Simulation summary

Task: estimate the r2SCAN result for CdNiF4 [Cmmm].
Answer: mean electron effective mass 0.49 electron masses

Q: What does LDA give for tantalum incorporated on the hafnium sublattice in ordered Hf0.5Zr0.5N [#187] (Ta doping level: 25%)?
A: The density of states within about 0.4 eV of the Fermi level is 0.281 states/eV per atom.

Task: estimate the r2SCAN result for Al2 As3 In2 P1 [#25].
Answer: lattice constant a 4.128 Å, lattice constant b 8.231 Å and lattice constant c 5.844 Å

Task: estimate the MACE-MPA-0 (machine-learned potential) result for Ag1 Co1 Cu1 [#12] (remark: without LO-TO splitting).
Answer: highest zone-center phonon frequency 214 cm⁻¹

Task: estimate the HSE06 result for CaMgLa4Zn6 [I4/mmm].
Answer: bulk modulus 42 GPa

Q: What does r²SCAN+SOC give for In3 Rh2 Sc3(10-10) [#189] (t_film = 6.4 Å)?
A: The surface energy is 1.57 J/m².

Q: What does GAM give for yttrium incorporated on the scandium sublattice in In5 Rh1 Sc1 [#123] (1 out of 4)?
A: The density of states within about 0.4 eV of the Fermi level is 0.354 states/eV per atom.

Task: estimate the r²SCAN+rVV10 result for Al1 Ca6 Zn1(100) [#139] (t_film = 5.3 Å) (remark: doubtful: it includes the strain energy of another functional's geometry).
Answer: surface energy 0.63 J/m²